Simulation summary

According to PBEsol, a Pb-on-Zr substitution in Hf$_{3}$ZrMo$_{2}$N$_{6}$ (space group R3) (site fraction 1/4) has a substitutional energy of 5.7 eV.

At the PBE level, an Al-on-Zn substitution (site 2 of 2) in CdZnTe$_{2}$ (space group P1) (site fraction 1/8) shows a computed maximum gap around the Fermi energy of 0.796 eV and a computed HOMO-LUMO gap of 0.000 eV.

At the PBE level, a neutral Pt vacancy in Pt (space group R-3m) (under +2.4% of biaxial strain in the (111) plane, 27-atom cell) shows a density of electronic states g(E) within roughly 0.4 eV on either side of the Fermi level of 1.430 states/eV per atom.

According to PBEsol, the (11-20) surface of GaBAsSb (space group R3m) (3.8 Å film) has an electron affinity of 4.1 eV.

According to PBEsol, the (111) surface plane of L12 AuCu$_{3}$ (space group Pm$\bar{3}$m) (6.4 Å thick film) has a mean NN distance of 2.575 Å, a slab thickness d between the centres of the outermost atoms of 4.362 Å and a closest atom–atom distance of 2.550 Å.

According to r2SCAN, a film, in (110) orientation, of TaC (~8 Å thick, outermost Ta replaced by Ti) has a density of electronic states g(E) within roughly 0.2 eV on either side of the Fermi level of 0.335 states/eV per atom.

According to r²SCAN+SOC, Ga$_{2}$NP (space group P3m1) has a density of electronic states g(E) within roughly 0.4 eV on either side of the Fermi level of 0.061 states/eV per atom.

At the WC level, the (11$\bar{2}$0) surface plane of MgCdZnTe$_{3}$ (space group P3m1) (9.1 Å thick film) shows a computed lowest direct bandgap of 1.918 eV.

According to PBEsol, a film, in (100) orientation, of Pt$_{2}$GeSi (approximately 7 Å thick, indexed in the unit cell of the ordered structure) has a work function φ of 4.9 eV.

According to HSE06@PBE, the (10$\bar{1}$0) surface plane of 6H-ZnS (space group P6$_{3}$mc) (7.8 Å thick film) has an electron affinity of 3.9 eV. In the lab, ZnS (cubic, F-43m) shows an electron affinity of 3.9 eV (298 K).

At the PBE level, the (100) surface plane of orthorhombic TaNi$_{3}$ (4.2 Å thick film) shows a work function φ of 4.9 eV.

According to PBE, TiTaSi$_{4}$ (space group P2/c) has a density of electronic states g(E) within roughly 0.4 eV on either side of the Fermi level of 0.283 states/eV per atom.